Calculated properties

MgCdZnTeSe2 in Pm
functional: r2SCAN+rVV10
reciprocal of the direction-averaged inverse hole effective mass: 0.356 m₀
energy of mixing ΔE_mix (reference states: MgCdZnTe3 and MgCdZnSe3, both in space group R3m): 11.46 meV atom⁻¹